Simulation summary

r2SCAN meta-GGA gives La4CoIn3 [P4/mmm] an average Bader charge of La of 1.16 e, an average Bader charge of Co of -1.23 e and an average Bader charge of In of -1.13 e. r2SCAN+rVV10 gives C18H20O2 [P-1] an energy spacing of the two uppermost valence bands of 0.02 eV. r2SCAN meta-GGA predicts that Sc6Sn2O [Fm-3m] has a 11 component of the elastic stiffness tensor in Voigt notation of 123 GPa, a 12 component of the elastic stiffness tensor in Voigt notation of 66.3 GPa and a 44 component of the elastic stiffness tensor in Voigt notation of 63.9 GPa. r2SCAN meta-GGA gives SrNiZn [P-6m2] a shear elastic modulus of 23.0 GPa, an E of 60.3 GPa, a Poisson's ratio ν of 0.31, a crystallographic density D_x of 5.27 g/cm^3, a bulk modulus B of 51.8 GPa and a universal elastic anisotropy (A_U) of 0.23. r2SCAN meta-GGA gives HfNiCuAl [P-3m1] a volume-specific absorption cross-section σ_abs/V of a small sphere in H₂O (400–700 nm) of 13 μm²/μm³ and a volume-specific absorption cross-section σ_abs/V of a small sphere in H₂O (700–1350 nm) of 6.7 μm²/μm³. r2SCAN meta-GGA predicts that BiNiIO6 [P-31c] has a mean Ni spin magnetic moment including the spin polarization it induces of 2 μB. r2SCAN+rVV10 gives AuS2Br2 [P-1] a m*_DOS (electrons) of 2.6 m_e, an effective density of states at the conduction band edge at 300 K of 1e+20 cm^-3, a gap to the next-higher conduction band of 0.16 eV, a m_h of 0.75 m_e, a hole DOS mass m_dh of 1.2 m_e and an effective density of states in the valence band at 300 K of 3.5e+19 cm^-3. r2SCAN meta-GGA gives Nb3Sb2Te5 [I-43m] a mean Bader basin volume V_Bader of Nb of 15.5 Å^3, a mean Bader basin volume V_Bader of Sb of 26.0 Å^3 and a mean Bader basin volume V_Bader of Te of 28.7 Å^3.